Computed values

[r2SCAN+rVV10] AlGePo (space group R-3m): E_f = -0.2 eV atom⁻¹
[r2SCAN] YAgSe2O8 (space group R-3): cell volume per atom = 14 Å³ per atom
[r2SCAN] Zr4Mo2C3P3 (space group C2/c): D(EF) = 0.29 per eV per atom
[r2SCAN+rVV10] C16H8Br2F4N2 (space group P-1): energy separation ΔE to the next valence band = 0.03 eV
[r2SCAN] Ag2Yb (space group Imma): G = 19.7 GPa, elastic modulus (E) = 53.6 GPa, negative ratio of transverse to axial strain = 0.36, volumetric mass density = 9.67 g/cc, bulk modulus −V(∂P/∂V) = 61.6 GPa, elastic anisotropy (universal index) = 0.54
[r2SCAN] Al9ZnSc2 (space group P4/mmm): Bader volume averaged over Sc sites = 11.5 Å³, Bader volume averaged over Zn sites = 17.3 Å³, Bader volume averaged over Al sites = 17.9 Å³
[r2SCAN] Al3IrCa2 (space group R-3m): electric field gradient (EFG) Vzz at calcium nuclei = 0.74 ×10²¹ V/m², ηQ(Ca) = 0.00, magnitude of CQ(Ca) = 0.726 MHz, Ca NQR frequency ν_NQR (highest line) = 0.156 MHz, electric field gradient (EFG) Vzz at aluminum nuclei = -1.95 ×10²¹ V/m², ηQ(Al) = 0.03
[r2SCAN+rVV10] K3Pm2DySe6 (space group C2/m): effective electron mass in the a direction = 0.46 mₑ, b-axis electron effective mass = 0.46 mₑ, conduction-band effective mass normal to the (001) plane = 0.72 mₑ